MS-PBEl run on monoclinic CdInGaO4 (space group No. 8), N_O (next to 2 Cd, 1 Ga and 1 In), site fraction 1/16 finished: net spin magnetic moment per cell = 1 μB, maximum site-projected spin moment = 0.514 μB
r2SCAN run on CoNiTe4 (space group C2/m), (010) surface, 5.7 Å film finished: density of states N(E) averaged over approximately E_F ± 0.2 eV = 0.720 states/eV per atom